According to ωB97M-V//ωB97X-D3(BJ), the gas-phase dissociative electron attachment e⁻ + Zr(NEt2)4 → Zr(NEt2)3 + NEt2⁻ (remark: not checked against measurements) has an Eth (thermochemical, 0 K) of 3.18 eV.